Formula, Case, Theory, Remark, Result
clean (100)-oriented TiN surface, "reaction MoCl5 → MoCl4* + Cl* at a full inhibitor layer of acetone (bound by acetone → C3H5O* + ½ H2; 3.4 per nm²), in-plane cell area 1.78 nm², pressure of the gas 10 Pa", transition-state theory on rev-vdW-DF2//r2SCAN+rVV10, "not checked against measurements; from a constrained structure, not a true saddle; with estimated vibrations", "log10(net TOF / s⁻¹) at 250 °C, without competing reactions 4.1; log10(net TOF / s⁻¹) at 400 °C, without competing reactions 4.1; log10(net TOF / s⁻¹) at 550 °C, without competing reactions 2.5"
"HfO2(-111) (monoclinic, hydroxylated, terminal OH 2.3/nm², bridging OH 2.3/nm²)", "reaction Mo(CO)6 → Mo(CO)5* + CO, in-plane cell area 1.31 nm², pressure of the gas 10 Pa", transition-state theory on optB88-vdW//r2SCAN+rVV10, not checked against measurements; with estimated vibrations, Arrhenius activation energy for desorption of the gaseous product at 250 °C 0.59 eV; log10 k_des (k_des in s⁻¹) for the gaseous product at 250 °C 10.1
Ru(0001) + (2×2)-O_hcp at θ = 1/4, "MoO2Cl2 adsorbed on a full inhibitor layer of butanethiol (bound by BuSH → C4H9S* + ½ H2; 5.7 per nm²), in-plane cell area 1.76 nm², pressure of the gas 10 Pa", transition-state theory on optB88-vdW//r2SCAN+rVV10, not checked against measurements; with estimated vibrations, "log10 of the equilibrium fractional coverage by the intact molecule at 400 °C, ignoring reactions -8.4"
a-SiO2 with 4.1 F/nm², "reaction RuCp2 → Ru(C5H5)* + C5H5* (opening one of the surface's Si-O bonds; RuCp2 = bis(cyclopentadienyl)ruthenium), in-plane cell area 1.45 nm², pressure of the gas 10 Pa", transition-state theory on ωB97M-V//r2SCAN+rVV10, "r2SCAN+rVV10 missed its lab check on sticking probabilities; one patch of a glass that a learned potential made; the product can fall back, so it assumes a further step that takes 1 s; the slab has a lower form", "log10(net TOF / s⁻¹) at 150 °C, without competing reactions -44.1; log10(net TOF / s⁻¹) at 250 °C, without competing reactions -38.0; log10(net TOF / s⁻¹) at 350 °C, without competing reactions -33.8; log10(net TOF / s⁻¹) at 450 °C, without competing reactions -30.8"
clean W(110), "dimethylbis(methylcyclopentadienyl)hafnium adsorbed on a full inhibitor layer of bis(dimethylamino)dimethylsilane (bound by SiMe2(NMe2)2 → SiC4H12N* + C2H6N*; 1.3 per nm²), less one molecule per cell,, simulation cell cross-section 1.48 nm²", transition-state theory on rev-vdW-DF2//r2SCAN+rVV10, "not checked against measurements; the inhibitors move aside, over an unknown barrier; with estimated vibrations", kB T² d ln k_des/dT for molecular desorption at 250 °C 1.82 eV; base-10 logarithm of the rate constant for desorption of the intact molecule in s⁻¹ at 150 °C -1.5; base-10 logarithm of the rate constant for desorption of the intact molecule in s⁻¹ at 250 °C 2.7; base-10 logarithm of the rate constant for desorption of the intact molecule in s⁻¹ at 350 °C 5.4
clean Cu(111), "reaction Co(CO)3(NO) → Co(CO)3* + NO* at a full inhibitor layer of butanethiol (bound by BuSH → C4H9S* + ½ H2; 6.1 per nm²), simulation cell cross-section 1.48 nm²", optB88-vdW//r2SCAN+rVV10, "not checked against measurements; from a constrained structure, not a true saddle; the inhibitors move aside, over an unknown barrier", "ETS relative to the separated reactants 3.23 eV; activation energy from the adsorbed state 3.68 eV; change in transition-state energy due to the inhibitor (inhibited − uninhibited, most favorable site on each) 3.47 eV"